## As-for-Si substitution at the CSL interface of tetragonal MoSi2(110) and TiN(111) (Ti-terminated), one solute atom per 0.71 nm², matched at 4:9 surface cells, rotated by 0.1°, TiN strained by 0.9% and 0.6%
RPBE results
remark: not checked against measurements; an idealized interface, with no sites tried inside the TiN
segregation energy from a substitutional site in bulk MoSi2 (negative if bound) (most stable site): -0.38 eV